- Si,C-codoped wurtzite Al₀.₇₅Sc₀.₂₅N with 4.17% of the cation sites occupied by Si and 4.17% of the anion sites by C, stress-free, one quasi-random Al34Sc12Si2C2N46 cell, uniform polarization reversal through the layered hexagonal structure: HSE06 on r2SCAN+rVV10 geometries calculated band gap (at the transition state) 3.06 eV
- (Mg, Ge) co-doped layered hexagonal AlN with 25% Mg and 25% Ge on the cation sites, layers held flat, stress-free, one quasi-random Al24Mg12Ge12N48 cell: HSE06 on r2SCAN+rVV10 geometries (remark: this method missed its lab check) calculated band gap (counting any defect levels) 2.27 eV
- zinc blende Al₀.₆₇Sc₀.₃₃N co-doped with 8.33% Ca and 8.33% Hf on the cation sites, stress-free, one quasi-random Al24Sc16Hf4Ca4N48 cell: HSE06 on r2SCAN+rVV10 geometries (remark: this method missed its lab check) calculated band gap (counting any defect levels) 3.01 eV
- AbC AbC-stacked HfSSe/HfS₂ heterobilayer with HfSSe on top, ordered Se-Hf-S from the bottom, sites lettered from the bottom, anions in capitals, strained to a common lattice: optB86b-vdW (remark: not checked against measurements) calculated band gap 0.52 eV
- bilayer of MoSiGeN4 (N-Si-N-Mo-N-Ge-N from the bottom) on MoSi2N4 in AbBcBbA BcCaCcB stacking, sites lettered from the bottom, anions in capitals, strained to a common lattice: HSE06 on r2SCAN+rVV10 geometries (remark: not checked against measurements) calculated band gap 2.01 eV
- polar orthorhombic Hf₀.₅Zr₀.₅O₂ (space group Pca2_1) with 6.25% of the cations replaced by Ba and 12.5% by Nb, stress-free, one quasi-random Hf13Zr13Nb4Ba2O64 cell, uniform polarization reversal with oxygen crossing the cation planes, through Pbcm: HSE06 on r2SCAN+rVV10 geometries calculated band gap (at the transition state) 4.36 eV
- zinc blende AlN co-doped with 16.7% Ca and 16.7% Ge on the cation sites, stress-free, one quasi-random Al32Ca8Ge8N48 cell: LDA (remark: the same calculation in HSE06 missed its lab check) calculated band gap (counting any defect levels) 1.95 eV
- monoclinic (P21/c) Hf0.5Zr0.5O2 with Ba on 6.25% of the cation sites and compensating vacancies on 3.12% of the O sites, clamped to the polar phase's (001) plane at 0% biaxial strain, in its own lowest orientation, one quasi-random Hf15Zr15Ba2O62 cell: r²SCAN (remark: not checked against measurements) calculated band gap (counting any defect levels) 4.35 eV
- ZrO₂:Y,Cl (antipolar Pbca, Y = 6.25% of cations, Cl = 3.12% of anions), stress-free, one quasi-random Zr30Y2O62Cl2 cell: r²SCAN (remark: not checked against measurements) calculated band gap (counting any defect levels) 4.21 eV
- indium-doped ZrO₂ in the polar Pca2_1 phase, In on 6.25% of cation sites with compensating V_O on 1.56% of O sites, (001) film at +2% biaxial strain, one quasi-random Zr30In2O63 cell, uniform polarization reversal with oxygen crossing the cation planes, through Pbcm: HSE06 on r2SCAN+rVV10 geometries calculated band gap (at the transition state) 4.63 eV
- antipolar orthorhombic (Pbca) HfO2 with Ti on 12.5% of the cation sites, clamped to the polar phase's (001) plane at -2% biaxial strain, in its own lowest orientation, one quasi-random Hf28Ti4O64 cell: HSE06 on r2SCAN+rVV10 geometries (remark: not checked against measurements) calculated band gap (counting any defect levels) 4.61 eV
- rutile TiO2 with 1 Zn for Ti and 2 interstitial H in 16 formula units, lowest arrangement found, stress-free, space group P1: GGA-PBEsol (remark: not checked against measurements; the rutile cell can't hold a distortion that may lower it) calculated band gap 2.08 eV
- La/Cl co-substituted tetragonal ZrO₂ of space group P42/nmc, with La on 3.12% of cation sites and Cl on 1.56% of anion sites, stress-free, one quasi-random Zr31LaO63Cl cell: LDA (remark: not checked against measurements) calculated band gap (counting any defect levels) 3.97 eV
- non-polar orthorhombic (Pbcn) Hf0.5Zr0.5O2 with Se on 3.12% of the anion sites, stress-free, one quasi-random Hf16Zr16O62Se2 cell: HSE06 on r2SCAN+rVV10 geometries (remark: not checked against measurements) calculated band gap (counting any defect levels) 3.73 eV
- perovskite BaTiO3 with 2 K for Ba and 2 Ta for Ti in 8 formula units, one quasi-random cell, stress-free, space group Cm: DD-PBE0 on r2SCAN+rVV10 geometries (remark: not checked against measurements) calculated band gap 3.76 eV
- polar orthorhombic (Pca21) Hf0.5Zr0.5O2 with Ho on 12.5% of the cation sites and compensating vacancies on 3.12% of the O sites, stress-free, one quasi-random Hf14Zr14Ho4O62 cell, lowest unconstrained path found for polarization reversal in 32 formula units: HSE06 on r2SCAN+rVV10 geometries (remark: 4f levels left out) calculated band gap (at the transition state) 4.97 eV
- Nd-doped, O-deficient tetragonal HfO₂ (P42/nmc) with Nd on 6.25% of cation sites and compensating vacancies on 1.56% of O sites, clamped to the polar phase's (111) plane at -2% biaxial strain, in its own lowest orientation, one quasi-random Hf30Nd2O63 cell: r2SCAN+rVV10 (remark: not checked against measurements; the tetragonal cell is distorted, and is tetragonal only on average; 4f levels left out) calculated band gap (counting any defect levels) 4.66 eV
- monoclinic P21/c Hf₀.₇₅Zr₀.₂₅O₂ with 6.25% cation-site Al doping and 1.56% of O sites vacant for charge compensation, stress-free, one quasi-random Hf23Zr7Al2O63 cell: HSE06 on r2SCAN+rVV10 geometries (remark: not checked against measurements) calculated band gap (counting any defect levels) 5.52 eV
- a bilayer of SnSSe (Se-Sn-S from the bottom) on ZrSe2 in AbC BcA stacking, sites lettered from the bottom, anions in capitals, strained to a common lattice: optB86b-vdW (remark: not checked against measurements) calculated band gap 0.28 eV
- polar orthorhombic ZrO₂ (space group Pca2_1) with 6.25% of the cations replaced by Al and 6.25% by Ta, (001) film at -2% biaxial strain, one quasi-random Zr28Al2Ta2O64 cell, uniform polarization reversal through the tetragonal structure: HSE06 on r2SCAN+rVV10 geometries calculated band gap (at the transition state) 5.39 eV
- (Ba, Zr) co-substituted perovskite SrTiO₃ (1 Ba on Sr sites and 1 Zr on Ti sites per 8 formula units), one quasi-random cell, stress-free, space group R3: GGA-PBEsol (remark: not checked against measurements) calculated band gap 2.30 eV
- perovskite-phase BaTiO₃ with 1 aluminum and 1 niobium co-substituted for titanium in every 8 formula units, lowest arrangement found, stress-free, space group Cm: HSE06 on r2SCAN+rVV10 geometries (remark: not checked against measurements) calculated band gap 3.31 eV
- anion-site P-doped (2.08%) layered hexagonal GaN, constrained flat, stress-free, Ga48PN47 cell: HSE06 on r2SCAN+rVV10 geometries (remark: this method missed its lab check) calculated band gap (counting any defect levels) 2.60 eV
- ZnO in the NaCl (B1) structure containing 8.33% cobalt on the metal sites, stress-free, one quasi-random Zn44Co4O48 cell: HSE06 on r2SCAN+rVV10 geometries (remark: this method missed its lab check) calculated band gap (counting any defect levels) 2.49 eV
- cerium-doped Hf₀.₅Zr₀.₅O₂ in the polar Pca2_1 phase, Ce on 12.5% of cation sites, (001) film at +2% biaxial strain, one quasi-random Hf14Zr14Ce4O64 cell, lowest unconstrained path found for polarization reversal in 32 formula units: HSE06 on r2SCAN+rVV10 geometries calculated band gap (at the transition state) 3.83 eV
- wurtzite GaN alloyed with Mg and Ge at 12.5% and 12.5% of the cation sites, respectively, stress-free, one quasi-random Ga36Mg6Ge6N48 cell, lowest unconstrained path found for polarization reversal in 48 formula units: HSE06 on r2SCAN+rVV10 geometries calculated band gap (at the transition state) 2.59 eV
- layered hexagonal (held flat) GaN with Sr on 12.5% of the cation sites and Hf on 12.5% of the cation sites, stress-free, one quasi-random Ga36Sr6Hf6N48 cell: r2SCAN+rVV10 (remark: the same calculation in HSE06 missed its lab check) calculated band gap (counting any defect levels) 1.22 eV
- wurtzite GaN alloyed with Zn and Ti at 16.7% and 16.7% of the cation sites, respectively, (0001) film at -2% biaxial strain, one quasi-random Ga32Zn8Ti8N48 cell, lowest unconstrained path found for polarization reversal in 48 formula units: HSE06 on r2SCAN+rVV10 geometries calculated band gap (at the transition state) 2.34 eV
- a bilayer of GaSe-type GaInSe2 (Se-Ga-In-Se from the bottom) on GaSe-type GaInSe2 (Se-In-Ga-Se from the bottom) in AbbA BccB stacking, sites lettered from the bottom, anions in capitals: LDA (remark: not checked against measurements) calculated band gap 1.10 eV
- HfS₂-supported PtSSe layer (S-Pt-Se upward) in AbC BaC registry, sites lettered from the bottom, anions in capitals, strained to a common lattice: HSE06 on r2SCAN+rVV10 geometries (remark: not checked against measurements) calculated band gap 1.65 eV
- rock salt GaN with Li on 12.5% of the cation sites and Ta on 12.5% of the cation sites, stress-free, one quasi-random Ga36Li6Ta6N48 cell: HSE06 on r2SCAN+rVV10 geometries (remark: this method missed its lab check) calculated band gap (counting any defect levels) 2.80 eV
- (Ca, Si) co-doped layered hexagonal GaN with 16.7% Ca and 16.7% Si on the cation sites, layers held flat, clamped to the wurtzite phase's (0001) plane at 0% biaxial strain, one quasi-random Ga32Ca8Si8N48 cell: r²SCAN (remark: the same calculation in HSE06 missed its lab check) calculated band gap (counting any defect levels) 1.46 eV